SnZrCl6 (R-3)
functional: GGA-PBEsol
incompressibility: 17 GPa

Ag3PS4 (P-43m)
functional: BLYP
incompressibility: 40 GPa

orthorhombic intermetallic Ta<sub>2</sub>NbV<sub>3</sub>Mn<sub>6</sub> (Cmmm)
functional: GGA-PBEsol
remark: doubtful: it relaxed to a cell whose proportions differ from the given one's by over 8%
incompressibility: 254 GPa

Nb6RhAu (Pm-3)
functional: GGA-PBEsol
incompressibility: 211 GPa

tetragonal intermetallic Mo<sub>3</sub>W<sub>2</sub>Ru (P4/mmm)
functional: GGA-PBEsol
incompressibility: 296 GPa

triclinic Be<sub>4</sub>Br<sub>6</sub>ICl (P1)
functional: rVV10
incompressibility: 12 GPa

cubic intermetallic MgRhCuSn (F-43m)
functional: PET-OMat-S (machine-learned potential)
incompressibility: 113 GPa

ordered ZnS0.25Se0.25Te0.5 (P-42m, #111)
functional: GGA-PBEsol
incompressibility: 59 GPa

tetragonal intermetallic Pd<sub>3</sub>AgCu<sub>2</sub> (P4/mmm)
functional: GGA-PBEsol
incompressibility: 172 GPa

monoclinic AsPS<sub>3</sub> (Pc)
functional: PET-OMAD-S+D3(BJ) (machine-learned potential)
remark: doubtful: it relaxed to a cell whose proportions differ from the given one's by over 8%
incompressibility: 28 GPa

RbMgAuSe2 (P2/c)
functional: SevenNet-l3i5 (machine-learned potential)
incompressibility: 17 GPa

orthorhombic intermetallic HfTiNb<sub>8</sub> (Cmmm)
functional: GGA-PBEsol
incompressibility: 164 GPa

cubic beryllium zinc sulfide BeZn<sub>3</sub>S<sub>4</sub> (P-43m)
functional: SevenNet-0 (machine-learned potential)
incompressibility: 75 GPa

In2Ga2P3As (Cmm2)
functional: r²SCAN
incompressibility: 74 GPa

rhombohedral intermetallic Mg<sub>2</sub>CoZn<sub>3</sub> (R-3m)
functional: HISS
incompressibility: 91 GPa

MgBeZn2Te4 (R3m)
functional: PET-OMAD-S (machine-learned potential)
incompressibility: 46 GPa

SrMgCd2Zn2 (P-3m1)
functional: PET-OMAD-S (machine-learned potential)
incompressibility: 44 GPa

AgSeO4 (P-1)
functional: MACE-MPA-0 (machine-learned potential)
incompressibility: 18 GPa

half-Heusler SnPtMg
functional: PBEsol+SOC
incompressibility: 102 GPa

hexagonal intermetallic TaAu<sub>2</sub> (P6/mmm)
functional: GGA-PBEsol
incompressibility: 218 GPa

tetragonal yttrium silver silicide YAg<sub>2</sub>Si<sub>2</sub> (I4/mmm)
functional: GGA-PBEsol
incompressibility: 113 GPa

cubic intermetallic NbTa<sub>2</sub>Mo (F-43m)
functional: GGA-PBEsol
incompressibility: 217 GPa

tetragonal intermetallic ZrTi<sub>3</sub>Ag<sub>2</sub>Cu<sub>2</sub> (I4mm)
functional: EAM (force field)
remark: doubtful: it relaxed to a cell whose proportions differ from the given one's by over 8%
incompressibility: 102 GPa

Sc3GeO (Pm-3m)
functional: GGA-PBEsol
incompressibility: 117 GPa

trigonal Ti<sub>2</sub>MoSiC<sub>4</sub> (P3m1)
functional: GGA-PBEsol
incompressibility: 196 GPa

NaCaP (P-62m)
functional: GGA-PBEsol
incompressibility: 45 GPa

trigonal Ti<sub>2</sub>W<sub>4</sub>C<sub>3</sub>Si<sub>3</sub> (P3m1)
functional: GGA-PBEsol
incompressibility: 250 GPa

rhombohedral intermetallic RuNi<sub>2</sub>Ag (R-3m)
functional: PET-OMat-S (machine-learned potential)
incompressibility: 174 GPa

monoclinic TiMoSiGe<sub>3</sub> (C2)
functional: PET-OMAD-S (machine-learned potential)
incompressibility: 147 GPa

tetragonal intermetallic Sc<sub>2</sub>ZrTiAu<sub>8</sub> (I4/mmm)
functional: PET-OMat-S (machine-learned potential)
incompressibility: 132 GPa

trigonal cesium lanthanum molybdenum oxide CsLaMo<sub>2</sub>O<sub>8</sub> (P-3m1)
functional: GGA-PBEsol
incompressibility: 20 GPa

trigonal magnesium germanium nitride (MgGeN<sub>2</sub>) (P3m1)
functional: AM05
incompressibility: 137 GPa